First-principles data

| Compound | Symmetry | System | Method | Energy of substitution [eV] |
|---|---|---|---|---|
| Mo3B2 | P4/mbm | P substituting for B, 1 in 12 | GGA-PBE | 0.80 |
| ordered In<sub>0.6</sub>Al<sub>0.4</sub>As | R3m, no. 160 | Mg at the In position (MgIn) (site 2 of 3), 1 in every 12 substituted | GGA-PBEsol | -0.05 |